First-principles data

| formula | symmetry | system | method | theoretical band gap [eV] |
|---|---|---|---|---|
| Al3 Ni5(100) | Pbam | 12.4 Å thick film | HSE06 | 0.00 |